compound & space group & case & method & result \\
\hline
SnLi2SiS4 & Cm, no. 8 & - & r2SCANh & ε(0) 26.2 \\
Ir3NiO6 & P2/m, no. 10 & - & r2SCAN meta-GGA & formation energy from the elements -0.80 eV per atom \\
TaSbO4 & Pnna, no. 52 & (010) slab & r2SCAN meta-GGA & E_surf 0.47 J m-2 \\
Sn2Ni5Li5O12 & C2, no. 5 & - & r2SCAN+U & maximum local magnetic moment 1.67 μ_B; magnetization 0.00 T; lowest energy among non-FM spin configurations, referenced to FM -22 meV per magnetic atom \\
GaCu2BSe4 & I-4, no. 82 & - & r2SCAN+rVV10 & volume 19.1 Å³ per atom \\
Pb3CuHf5 & P63/mcm, no. 193 & (21-30) slab & r2SCAN meta-GGA & E_vac − E_F 4.23 eV \\
SnHgRb2Te4 & I-42m, no. 121 & - & strained cells' levels (r2SCAN, without spin-orbit coupling) & deformation potential E_def of the valence band 0.8 eV \\
Mo2LiO4 & Imm2, no. 44 & - & HSE06 hybrid DFT & computed E_g^dir 1.56 eV; volumetric mass density 6.01 g cm⁻³; signed distance to the hull of all other phases (positive above) 38 meV per atom \\
PtGeS & Pca21, no. 29 & - & r2SCAN+rVV10 & volume 16.9 Å³ per atom \\
alpha-MnMoO4-type CrVO4 & C2/m & - & r2SCAN meta-GGA & formation energy from the elements -2.49 eV per atom \\
Cd2MgSe3 & Cmc21, no. 36 & bands: hse06, direction: fastest, kelvin: 300, field: 100, length: 50 & ensemble Monte Carlo (on r2SCAN's valleys corrected by HSE06) & maximum of the electron velocity–field curve 1.74 10⁷ cm/s; field strength at which the electron drift velocity rises to 90% of its maximum 33 kV/cm; electric field at peak electron drift velocity 42 kV/cm; electron velocity roll-off from the peak field E_p to 2E_p 33 %; drift velocity of electrons in an electric field of 100 kV/cm 1.05 10⁷ cm/s; average electron energy at 100 kV/cm 1.135 eV \\
chalcopyrite In0.5Ga0.5P & - & - & an optimally tuned hybrid (PBE-based) & optimally tuned short-range exact-exchange fraction 22.2 %; second central moment of the Wannier function used in the tuning procedure 3.79 Å² \\
InSb3S6 & R3m, no. 160 & (11-20) slab & r2SCAN+rVV10 & E_surf 0.46 J m-2 \\
ErBiO3 & R3c & - & HSE06 hybrid DFT & frequency of the highest optical mode at Γ calculated with the HSE06 hybrid functional, neglecting LO–TO splitting 644 cm-1; HSE06 integrated intensity of the strongest infrared band 1097 km/mol per formula unit; summed intensity of all IR-active modes per unit volume with the HSE06 hybrid functional 54.18 km/mol per Å³; HSE06 intensity of the strongest IR band as a share of the total IR intensity 25 % \\
Sc2GeS4 & Pnma & (100) surface & r2SCAN meta-GGA & E_surf 0.37 J m-2 \\
BiCoHf & Pmma, no. 51 & - & r2SCAN+rVV10 & maximum local magnetic moment 1.10 μ_B; magnetization 0.00 T; Fermi-level spin polarization magnitude 0.00 %; lowest energy among non-FM spin configurations, referenced to FM -17.2 meV per magnetic atom \\
HgCd2S3 & Imm2 & temperature: 300, mass of: Hg, mass: 112.4 & Boltzmann equation in the hybrid HSE06, with Hg's mass set to 112.4 & relative coherence contribution to the lattice thermal conductivity at 300 K (BTE, HSE06, mass of one element modified) 2.52 %; 4ph share of the total scattering rate of heat-carrying phonons at 300 K (HSE06 phonon BTE, mass substitution on one element) 38.3 %; median mean free path for heat conduction at 300 K from the phonon Boltzmann equation with HSE06 and a modified mass for one element 75.0 nm; HSE06 phonon BTE thermal conductivity in the a direction at 300 K with a modified mass for one atomic species 4.95 W m⁻¹ K⁻¹; lattice thermal conductivity along the b axis at 300 K from the Boltzmann transport equation in HSE06 with the atomic mass of one element changed 4.68 W m⁻¹ K⁻¹; lattice thermal conductivity along the c axis at 300 K (BTE, HSE06) with the atomic mass of one element altered 4.98 W m⁻¹ K⁻¹ \\
Al5AgTe8 & P-42m, no. 111 & - & r2SCAN's bands fitted to HSE06's (with spin-orbit coupling) & HSE06 band gap of the underlying bands, including spin–orbit coupling 1.63 eV \\
Cs2HfO3 & Cmcm & - & G₀W₀@r2SCAN & hole Fermi-surface complexity factor from one-shot GW 1.3; G₀W₀ quasiparticle hole mass in the direction of smallest mass 2.71 m_e; G₀W₀ quasiparticle hole mass in the direction of largest mass 16.5 m_e; assured G₀W₀ valence-band complexity factor 1.3; assured hole density-of-states effective mass (G0W0) 3.44 m_e \\
Ti3LiO6 & C2/m, no. 12 & (10-3) slab & r2SCAN meta-GGA & E_surf 0.83 J m-2 \\
AlZnPSe & R3m, no. 160 & - & DD-r2SCANH with spin-orbit coupling & E_g^dir − E_g (DD-r2SCANH) 0.25 eV \\
Si2S3 & Pnma, no. 62 & - & a thermal average over PBEsol's bands (fitted to HSE06's) & hole transport effective mass m*_σ from HSE06 bands 0.695 m_e \\
vanadyl arsenate & Cc, no. 9 & - & DD-r2SCANH with spin-orbit coupling & computed bandgap energy 4.50 eV \\
TiSrTeO6 & P312, no. 149 & - & r2SCAN meta-GGA & volume 13.9 Å³ per atom \\